Calculated properties

Tersoff (force field) gives tetragonal GeSi₃ in P4̄m2 ((100)-plane biaxial strain: +2%, cell clamped out of plane) a softest optical mode frequency at q = 0 (negative if unstable) of 208.7 cm^-1. PET-OMAD-S (machine-learned potential) gives quartz (SiO₂) in P3₁21 ((0001)-plane biaxial strain: +2.25%, cell clamped out of plane) a softest optical mode frequency at q = 0 (negative if unstable) of 107.2 cm^-1. EAM (force field) gives hexagonal TaAl in P6̄m2 (remark: doubtful: it relaxed to a cell whose proportions differ from the given one's by over 8%) a softest optical mode frequency at q = 0 (negative if unstable) of -39.06 cm^-1. SevenNet-0 (machine-learned potential) predicts that trigonal ZrSi₅C₆ in P3m1 has a softest optical mode frequency at q = 0 (negative if unstable) of 60.03 cm^-1. DFT (PBEsol) predicts that rhombohedral LiBiO₃ in R3̄c has a softest optical mode frequency at q = 0 (negative if unstable) of -172.1 cm^-1. MACE-MPA-0 (machine-learned potential) gives SrGeO3 in R32 a softest optical mode frequency at q = 0 (negative if unstable) of -58.96 cm^-1. PET-OMAD-S+D3(BJ) (machine-learned potential) gives trigonal InGa₂P₃ in P3m1 a softest optical mode frequency at q = 0 (negative if unstable) of 48.48 cm^-1. PET-OMAD-S (machine-learned potential) gives CuPt-ordered InGaP₂ in R3m ((0001) biaxial strain, ε = -1%) a softest optical mode frequency at q = 0 (negative if unstable) of 55.36 cm^-1.